Simulation summary

Formula & System & Theory & Remark & Result \\
\hline
low-density amorphous InGaZnO4 (5.24 g/cm³) & O atom (bonded to 2 Ga and 1 Zn; 3.39 Å from the defect) at interstitial H (charge +1; as a hydroxyl; nearest metals Ga at 2.4 Å, Ga at 2.5 Å, Zn at 2.9 Å, Zn at 3.1 Å and Ga at 3.2 Å) & LAK on r2SCAN geometries & such values missed their lab check; a learned potential made the glass & ¹⁷O C_Q 4.11 MHz \\
gaseous Ir(CO)2 & name: dicarbonyliridium & ωB97M-V//ωB97X-D3(BJ) & - & contribution of iridium 5d atomic orbitals to the molecular orbital that loses an electron on vertical ionization 50 %; contribution of iridium 6s atomic orbitals to the molecular orbital that loses an electron on vertical ionization 46 %; rms radius of the orbital vacated by ionization without geometry relaxation 1.5 Å \\